Computed values

crystal  space group  system  functional  remark  result
rhombohedral ordered KTa$_{0.5}$Nb$_{0.5}$O$_3$  R3m, No. 160  -  PBE  -  lattice constant a 5.715 Å; lattice constant c 14.04 Å
monoclinic WSeS (tungsten sulfide selenide)  C2/m, No. 12  neutral Se self-interstitial (Se$_{\mathrm{i}}$), 24 atoms per supercell  PBE+D3(BJ)  -  largest shift of a host atom 2.956 Å
orthorhombic zirconium lead silicide (Zr$_2$PbSi)  Pmn2$_1$, No. 31  (100) slab, thickness t = 8.0 Å  PBE  -  mean distance to the nearest neighbour 2.755 Å; distance between the film's outermost nuclei 6.612 Å; shortest distance between two atoms 2.687 Å
monoclinic LiYO$_2$  P2$_1$/c, No. 14  (010) slab, thickness t = 12.2 Å  SevenNet-0 (machine-learned potential)  -  surface energy 1.25 J/m2
WSiC2  P63mc  P substituting for C (4-fold site), 1 in 16  PBE  -  lattice constant a 3.119 Å; lattice constant c 11.46 Å; mean distance from the doped site to its 4 nearest neighbours 2.361 Å; change in volume per atom 2.397 %
cubic Ni$_2$AgSn intermetallic  Fm$\bar{3}$m, No. 225  (110) slab, thickness t = 8.6 Å  BLYP  -  density of states within about 0.2 eV of the Fermi level 0.589 states/eV per atom
trigonal ordered GaAs$_{0.5}$Sb$_{0.5}$  P3m1, No. 156  neutral Ga antisite on the As site (Ga$_{\mathrm{As}}$), 36-atom supercell, elemental reference states  optB88-vdW  doubtful: it includes the strain energy of another functional's geometry  defect formation energy 1.18 eV
baddeleyite-type hafnium(IV) oxide  -  (010) slab, thickness t = 10.4 Å  PBEsol  -  mean distance to the nearest neighbour 2.025 Å; distance between the film's outermost nuclei 9.347 Å; shortest distance between two atoms 1.911 Å
monoclinic ordered Sn$_{0.1}$Ge$_{0.9}$  Cm, No. 8  neutral vacancy on the Ge sublattice (V$_{\mathrm{Ge}}$) (site 3 of 9), in the tin-rich limit, using a cell of 30 atoms  r2SCAN  doubtful: it includes the strain energy of another functional's geometry  defect formation energy 1.30 eV
orthorhombic CuAl$_4$ intermetallic  Immm, No. 71  (001) slab, thickness t = 7.0 Å  RPBE+D3  -  work function 3.96 eV
rutile germanium(IV) oxide  P4$_2$/mnm, No. 136  (100) slab, thickness t = 8.9 Å  WC  -  ionization energy 8.37 eV
tetragonal ScBSe$_3$  I$\bar{4}$m2, No. 119  -  PET-MAD-S 1.6 (machine-learned potential)  -  shear modulus (Hill average) 43.16 GPa; Young's modulus (Hill average) 109.5 GPa; elastic constant C11 151.9 GPa; elastic constant C12 70.56 GPa; elastic constant C13 30.11 GPa; elastic constant C33 148.0 GPa